Simulation summary

According to PBEsol, a titanium-on-scandium substitution in scandium aluminate (ScAlO3) in R32, no. 155 (1/8 substitution) has a total magnetic moment per cell of 0.999 μ_B and a highest spin magnetic moment among all atomic sites of 0.697 μ_B.
At the r2SCAN level, Sr2Pd2In in C2/c, no. 15 shows an electronic density of states near the Fermi level (within about 0.4 eV) of 0.436 states/eV per atom.
At the PBE level, a sheet of ReCrO6 shows a magnetic moment of 0.0 μ_B/atom.
At the HSE06@PBE level, Mg2PCl(11-20) surface in P-6m2, no. 187 (d_slab = 13.4 Å) shows a calculated minimum direct band gap of 2.367 eV.
According to r²SCAN+rVV10, delafossite PtCoO2 (remark: doubtful) has an electronic density of states near the Fermi level (within about 0.2 eV) of 0.135 states/eV per atom.
At the PBE level, a neutral oxygen monovacancy (next to 6 Mg) in Mg6CdFeO8 in P4/mmm, no. 123 (32 atoms per supercell) (remark: doubtful) shows an electronic density of states near the Fermi level (within about 0.4 eV) of 0.182 states/eV per atom and a spin polarization around the Fermi energy of -94.97 %.
At the rVV10 level, ordered Sn0.25Si0.75(11-20) surface in R3m, no. 160 (12.2 Å layer with hydrogen surface passivation) shows a calculated band gap of 0.9 eV.
At the PET-OMat-S (machine-learned potential) level, In3Ga2P2As3 in Imm2 shows a modulus of rigidity (Hill average) of 31.80 GPa, an isotropic Young's modulus in the Voigt–Reuss–Hill (VRH) scheme of 80.20 GPa, a frequency of the highest optical mode at Γ in the computed cell of 313.3 cm⁻¹, a Ga5P2As3–In5P2As3 mixing energy (Imm2 endmembers as reference) of 19.07 meV atom⁻¹, a Poisson's ratio (Voigt–Reuss–Hill average) of 0.261 and an empirically estimated Vickers hardness of 4.802 GPa.
According to MACE-MPA-0 (machine-learned potential), W4Co4B2AsP in Pm, no. 6 has a formation enthalpy of -0.3 eV atom⁻¹.
At the PBEsol level, pyrite-type silicon diphosphide(001) surface in Pa-3, no. 205 (d_slab = 5.7 Å) shows a surface energy per unit area of 0.7 J m⁻².
At the PBE level, Ge5C3 in P-43m, no. 215 shows an average volume per atom of 15 Å^3/atom.
At the PW91 level, β-Sn-type indium antimonide shows an electronic density of states near the Fermi level (within about 0.2 eV) of 0.433 states/eV per atom and a mean Fermi velocity ⟨v_F⟩ of 11.48 10⁵ m/s.
According to PBE, Ba5SrGaBiO2 in Pmm2, no. 25 has an electronic density of states near the Fermi level (within about 0.4 eV) of 0.422 states/eV per atom.
At the PBEsol level, ordered In0.5Ga0.5S in Pmn21, no. 31 shows a hole conductivity effective mass (directional harmonic mean) of 0.487 mₑ, a modulus of rigidity (Hill average) of 25.00 GPa, an isotropic Young's modulus in the Voigt–Reuss–Hill (VRH) scheme of 60.66 GPa, a Poisson's ratio (Voigt–Reuss–Hill average) of 0.213 and a longitudinal sound speed in the polycrystalline material of 3.766 km s⁻¹.
At the PBEsol level, the (11-20) facet of sodium lanthanum oxide (NaLaO2) in R-3m, no. 166 (d_slab = 5.5 Å) shows a ⟨d_NN⟩ of 2.318 Å, a distance between the top and bottom atomic planes of the slab of 3.533 Å and a minimum atomic pair distance r_min of 2.238 Å.
According to LDA, the (110) surface of SnGe in F-43m (4.4 Å film, hydrogen-capped) (remark: doubtful: it includes the strain energy of another functional's geometry) has an E_surf with the bulk solid and H2 molecules as reference states of 0.262 J m⁻².
At the PET-OMat-S (machine-learned potential) level, Sn2Si4C5Ge in Cm, no. 8 shows a formation enthalpy of 0.3 eV atom⁻¹.
According to MEAM (force field), Pd2Ni3 in Immm, no. 71 has a modulus of rigidity (Hill average) of 62.25 GPa and an isotropic Young's modulus in the Voigt–Reuss–Hill (VRH) scheme of 168.0 GPa.
According to PBE, Hf2RuNi(110) surface in Fm-3m, no. 225 (d_slab = 11.4 Å) has a ⟨d_NN⟩ of 2.716 Å, a distance between the top and bottom atomic planes of the slab of 9.164 Å and a minimum atomic pair distance r_min of 2.611 Å.
According to PBEsol, a tin-on-thallium substitution in BaMg2Tl in Fm-3m, no. 225 (1/8 substitution) has an energy of substitution of -0.3 eV.
At the MACE-MPA-0 (machine-learned potential) level, HfNbCrN3 in P3m1, no. 156 shows a modulus of rigidity (Hill average) of 109.9 GPa, an isotropic Young's modulus in the Voigt–Reuss–Hill (VRH) scheme of 289.9 GPa, an elastic modulus C11 of 427.1 GPa, an elastic modulus C12 of 209.1 GPa, an elastic modulus C13 of 193.1 GPa and an elastic modulus C33 of 362.9 GPa.
At the AM05 level, TlPb(11-20) surface in R-3m, no. 166 (d_slab = 10.3 Å) (remark: doubtful: it includes the strain energy of another functional's geometry) shows a surface energy per unit area of 0.4 J m⁻².
At the PET-OMat-S+D3(BJ) (machine-learned potential) level, Mg3SnSi2N6 in P31m shows a v_t (polycrystal) of 4.355 km s⁻¹ and a Debye temperature from elastic constants of 636.6 K.
According to EAM (force field), TiAgAl2 in P4/mmm, no. 123 (remark: doubtful: it relaxed to a cell whose proportions differ from the given one's by over 8%) has a modulus of rigidity (Hill average) of 22.02 GPa, an isotropic Young's modulus in the Voigt–Reuss–Hill (VRH) scheme of 60.13 GPa, an elastic modulus C11 of 132.9 GPa, an elastic modulus C12 of 49.38 GPa, an elastic modulus C13 of 61.85 GPa and an elastic modulus C33 of 78.06 GPa.
According to PET-OMat-S (machine-learned potential), RuCuAl4 in P4/nmm, no. 129 has a formation enthalpy of -0.2 eV atom⁻¹.
According to MACE-MPA-0 (machine-learned potential), NiPb3P4(100) surface in I-42m, no. 121 (d_slab = 11.9 Å) has a surface energy per unit area of 0.1 J m⁻².
At the r2SCAN level, a neutral nickel monovacancy in Ni2ZnGe in Fm-3m, no. 225 (32-atom supercell, referenced to the pure elements) shows a defect formation enthalpy ΔH_f of 0.2 eV.
At the HSE06 level, scheelite-type rubidium pertechnetate(001) surface (d_slab = 13.1 Å) shows a conduction band minimum below the vacuum level of 3.7 eV.
According to PBEsol, ordered Al0.75In0.25Sb in P-43m, no. 215 has a calculated widest gap in the density of states around E_F of 0.831 eV and a calculated energy gap between occupied and unoccupied states of 0.831 eV.
At the PBE level, a (001) film of BaAgO2 (about 9 Å thick (on the ordered crystal's own axes), with Rb for the outermost Ba) shows a vacuum work function of 4.6 eV.
According to PBEsol, Sr2HfRuO6 in I4/m has an a-axis lattice constant of 5.613 Å, a c of 8.044 Å, a crystal density of 7.218 g cm⁻³, a ⟨d_NN⟩ of 2.108 Å and an average distance from Sr to its 12 nearest neighbors of 2.825 Å.
According to r2SCAN, SnSi5(010) surface in Imm2, no. 44 (5.9 Å layer with hydrogen surface passivation) has a slab thickness between the outermost non-H nuclei of 4.175 Å and a smallest separation between two non-hydrogen atoms of 2.340 Å.